Simulation summary

| formula | space group | theory | result |
|---|---|---|---|
| Fe₃CoNi₂Sn₆ intermetallic | Cmmm | GGA-PBE | crystal density 8.186 g/cm³; mean nearest-neighbor separation 2.634 Å; unit-cell parameter a 5.266 Å; lattice constant b 9.259 Å; c-axis length 8.788 Å; average bond length from Co to its 10 closest atoms 2.646 Å |
| GaInNAs | P3m1 | PET-OMat-S (machine-learned potential) | G_Hill 14.42 GPa; Hill-averaged Young's modulus 40.33 GPa; elastic stiffness c11 67.67 GPa; elastic stiffness c12 57.51 GPa; elastic stiffness c13 58.28 GPa; elastic stiffness c33 151.3 GPa |